Simulation summary

beryllium telluride (BeTe) (space group P6$_3$mc)
functional: G0W0 with the Wannier-Mott model (from r²SCAN)
lowest direct exciton energy (G0W0+BSE): 4.18 eV